First-principles data

With rVV10, we obtain for WReSe3Te in P3m1 an average volume per atom of 22 A^3/atom.
Calculations on Ir3Au in R-3m (under biaxial strain of -1% in the (0001) plane) with TASK yield a D(E) averaged from about 0.2 eV below to about 0.2 eV above EF of 0.835 states/eV per atom and a Fermi-surface average of vF of 5.768 10⁵ m/s.
Calculations on TiZn5 in P2/m with PET-OMat-S (machine-learned potential) yield a maximum phonon frequency at Γ (simulation cell) of 267.4 cm⁻¹.
With PBEsol, we obtain for TlNO3 in R3m (remark: doubtful) a lattice constant c of 9.648 angstrom.